Calculated properties

1. TiMoSe2Te2 [P3m1], P_{Se} (site 4 of 4), 1-in-12 replacement: AM05 electronic density of states near the Fermi level (within about 0.4 eV) 0.560 states/eV per atom
2. Y2Al3Si2 [C2/m]: DFT-PBEsol electronic density of states near the Fermi level (within about 0.4 eV) 0.289 states/eV per atom
3. Rh3ReAs4 [Pm]: DFT-HSE06 electronic density of states near the Fermi level (within about 0.4 eV) 0.351 states/eV per atom
4. ScPdAuZn [F-43m]: DFT-HSE06 electronic density of states near the Fermi level (within about 0.4 eV) 0.387 states/eV per atom
5. FeCo2Ni [R3m]: optB88-vdW electronic density of states near the Fermi level (within about 0.4 eV) 1.150 states/eV per atom, degree of spin polarisation around E_F -43.21 %, largest single-site spin moment (m_max) 2.397 μB
6. La3Zn2 [I4/mmm], Gd_{La} (13-fold site), 1-in-15 replacement: HSE12s electronic density of states near the Fermi level (within about 0.4 eV) 0.772 states/eV per atom, degree of spin polarisation around E_F 2.99 %, net magnetic moment of the simulation cell (spin only) 7.496 μB, largest single-site spin moment (m_max) 7.467 μB
7. Pt5NiAl9 [P3m1], v_{Al}^{×} (site 8 of 9), simulation box of 45 atoms: r2SCAN+rVV10 electronic density of states near the Fermi level (within about 0.4 eV) 0.244 states/eV per atom
8. MgLa9Sn2 [P4/mmm], v_{La}^{×} (site 4 of 4), simulation box of 24 atoms: DFT-r2SCAN electronic density of states near the Fermi level (within about 0.4 eV) 1.231 states/eV per atom
9. SrPt2GaAl [I-4m2], Pd_{Pt}, 1-in-10 replacement: DFT-r2SCAN electronic density of states near the Fermi level (within about 0.4 eV) 0.435 states/eV per atom
10. Zr2PbO2 [I4/mmm], Hf substituting for Zr, 10% Hf: DFT-PBEsol electronic density of states near the Fermi level (within about 0.4 eV) 0.455 states/eV per atom
11. ordered Hf0.5Ti0.5Rh3 [P4/mmm], v_{Hf}^{×}, simulation box of 32 atoms: DFT-PBEsol electronic density of states near the Fermi level (within about 0.4 eV) 0.982 states/eV per atom
12. Mg4SnSb [P4/mmm]: DFT-r2SCAN (remark: doubtful) electronic density of states near the Fermi level (within about 0.4 eV) 0.374 states/eV per atom
13. TiNb2Mo5 [I4/mmm]: DFT-r2SCAN electronic density of states near the Fermi level (within about 0.4 eV) 0.785 states/eV per atom
14. VZn2Ga [P4/mmm], Va_{V}^{×}, simulation box of 32 atoms: DFT-PBEsol electronic density of states near the Fermi level (within about 0.4 eV) 0.370 states/eV per atom
15. Nb4AlC3 MAX phase, Sn_{Al}, dopant: Sn, 25%: r2SCAN+SOC electronic density of states near the Fermi level (within about 0.4 eV) 0.331 states/eV per atom
16. Rh (rhodium), Mo_{Rh}, 1-in-27 replacement: r2SCAN+rVV10 electronic density of states near the Fermi level (within about 0.4 eV) 1.179 states/eV per atom
17. L10 VIr, Ga_{Ir}, dopant: Ga, 6.25%: DFT-PBEsol electronic density of states near the Fermi level (within about 0.4 eV) 0.966 states/eV per atom
18. La5Ru2Sn [Fmmm], Zr_{La} (4-fold site), 1-in-20 replacement: optB88-vdW electronic density of states near the Fermi level (within about 0.4 eV) 0.905 states/eV per atom
19. Ag3BiTe4 [Pmn2_1]: MS-B86bl electronic density of states near the Fermi level (within about 0.4 eV) 0.599 states/eV per atom
20. WAlO4 [Cmmm], Te substituting for W, 1 in 4: r2SCAN-L electronic density of states near the Fermi level (within about 0.4 eV) 0.202 states/eV per atom
21. MnPtCu2 [P4/mmm]: DFT-PBEsol electronic density of states near the Fermi level (within about 0.4 eV) 0.424 states/eV per atom, degree of spin polarisation around E_F -33.28 %, largest single-site spin moment (m_max) 3.853 μB
22. zeta′-Au5Sn, Mo_{Sn}, 1-in-4 replacement: DFT-PBEsol electronic density of states near the Fermi level (within about 0.4 eV) 0.428 states/eV per atom
23. Hf3VC4 [Pm-3m], Ti_{Hf}, 1-in-12 replacement: DFT-HSE06 electronic density of states near the Fermi level (within about 0.4 eV) 0.242 states/eV per atom
24. Sr2Zn3Ga4Si [P-4m2], v_{Ga}^{×} (site 1 of 3), simulation box of 30 atoms: DFT-HSE06 electronic density of states near the Fermi level (within about 0.4 eV) 0.276 states/eV per atom
25. La2Ni3AuAs4 [P-4m2], Ni_{Au}^{×}, simulation box of 40 atoms: DFT-PBEsol electronic density of states near the Fermi level (within about 0.4 eV) 0.452 states/eV per atom
26. anti-NiAs-type niobium nitride: DFT (LDA) electronic density of states near the Fermi level (within about 0.4 eV) 0.217 states/eV per atom
27. Ba2ScIrO6 [Fm-3m]: optPBE-vdW electronic density of states near the Fermi level (within about 0.4 eV) 0.423 states/eV per atom, degree of spin polarisation around E_F -23.47 %, largest single-site spin moment (m_max) 1.030 μB
28. ordered Ta2NbMo0.5W0.5Co2 [Amm2]: optPBE-vdW electronic density of states near the Fermi level (within about 0.4 eV) 0.950 states/eV per atom
29. Ge7Si4C3 [R3m], v_{Ge}^{×} (site 2 of 7), simulation box of 42 atoms: DFT-PBEsol electronic density of states near the Fermi level (within about 0.4 eV) 0.157 states/eV per atom
30. TaW2Mo [Fm-3m], neutral W vacancy, 32-atom cell: optB88-vdW electronic density of states near the Fermi level (within about 0.4 eV) 0.578 states/eV per atom
31. SbRh3 [Pm-3m]: OFR2 electronic density of states near the Fermi level (within about 0.4 eV) 0.748 states/eV per atom
32. ordered Hf0.5Zr0.25Ti0.25N [R-3m], W_{Hf}, 1-in-8 replacement: DFT-r2SCAN electronic density of states near the Fermi level (within about 0.4 eV) 0.338 states/eV per atom